First-principles data

formula  space group  system  functional  remark  result
α-cristobalite SiO2(101) with 4.9 single silanols per nm²  -  band of the Si-H stretch of SiH bonded to two N and O (one mode per cell) at the reacting site after the step O-SiMe3* + SiH(NMe2)3 → O-SiH(NMe2)2* + SiMe3(NMe2) (earlier: SiMe3(NMe2) binds at O-H and loses NMe2 as HNMe2), 1.6 nm² cell  r2SCAN+rVV10  such values missed their lab check in r2SCAN+rVV10; the product may have lower forms  band position (harmonic approximation) 2256 cm⁻¹; fundamental frequency in the Morse oscillator model 2180 cm⁻¹; ν̃_harm with H replaced by ²H 1622 cm⁻¹
hydroxyl-terminated α-Al<sub>2</sub>O<sub>3</sub>(0001) (15.3 μ-OH/nm²)  -  band of the C-C stretch of CH bonded to two C and Ru (mixed with the bend of CH bonded to two C and Ru; C-C stretch of CH2 bonded to two C; the higher in wavenumber of 2 such; one mode per cell) at the reacting site after the step O-H* + Ru(EtCp)2 → O-Ru(EtCp)* + EtCpH, simulation cell of 1.4 nm²  r2SCAN+rVV10  such values missed their lab check in r2SCAN+rVV10; the product may have lower forms  band position (harmonic approximation) 1472 cm⁻¹; ν̃_harm with H replaced by ²H 1439 cm⁻¹
InGaZnO<sub>4</sub> (amorphous, surface OH: 6.9 nm⁻²)  -  band of the bend of OH bonded to Ga (mixed with the bend of OH bonded to two Zn; the higher in wavenumber of 2 such; one mode per cell) at the reacting site before the step O-H* + O-AlMe2* → (O)2AlMe* + CH4 (earlier: AlMe3 monomer binds at O-H and loses Me as CH4), simulation cell of 1.2 nm²  r2SCAN+rVV10  such values missed their lab check in r2SCAN+rVV10; one small patch, and a learned potential made the glass; noisy force constants  band position (harmonic approximation) 934 cm⁻¹; ν̃_harm with H replaced by ²H 690 cm⁻¹
Ru(0001) covered by a quarter monolayer of hcp-hollow O in a (2×2) structure  -  band of the rock of CH3 bonded to Ru (2 modes per cell) at the reacting site after the step Pt(MeCp)Me3 → Pt(MeCp)Me2* + Me*, simulation cell of 1.0 nm²  r2SCAN+rVV10  such values missed their lab check in r2SCAN+rVV10; the product may have lower forms  intensity-weighted ⟨ν̃_harm⟩ 683 cm⁻¹; ν̃_harm with H replaced by ²H 504 cm⁻¹
wurtzite ZnO  P6<sub>3</sub>mc, No. 186  nearest-neighbor Li<sub>Zn</sub>–Li<sub>i</sub> pair, charge 0, Cs symmetry, local vibrational mode: the 3rd highest of 8, mostly of atoms other than the defect's Li and Li  HSE06 at r2SCAN's lattice  its lab check passed, but had no case like this; the structure may be metastable in r2SCAN; may lie within the host's longitudinal optical band  harmonic wavenumber ν̃ 602 cm⁻¹
beta-Si3N4  P63/m  P on Si's site next to interstitial O, charge 0, Cs symmetry, local vibrational mode: the 3rd highest of 3, mostly of atoms other than the defect's P and O, in a phonon gap  HSE06 at r2SCAN's lattice  its lab check passed, but had no case like this  harmonic wavenumber ν̃ 800 cm⁻¹
molybdenite (MoS<sub>2</sub>)  P6<sub>3</sub>/mmc, No. 194  nearest-neighbor C<sub>S</sub>–Ti<sub>Mo</sub> pair, 2H polytype, at the measured lattice, charge 0, Cs symmetry, local vibrational mode: the 3rd highest of 3  DFT (PBEsol)  may lie within the host's longitudinal optical band  harmonic wavenumber ν̃ 502 cm⁻¹
cubic Y2O3  Ia-3  N on O's site next to a vacancy of Y, charge +2, C1 symmetry, local vibrational mode: the highest of 3  PBEsol at r2SCAN's lattice  its lab check passed, but had no case like this  harmonic wavenumber ν̃ 1293 cm⁻¹